Simulation summary

NbMo3S2Se6 (space group P3m1, #156) | HSE06+D3(BJ) | volume: 18.6 Å³ per atom
BaAuZn2Ga (space group I4mm, #107) | DFT-PBEsol (remark: without LO-TO splitting) | highest zone-center phonon frequency: 181 cm⁻¹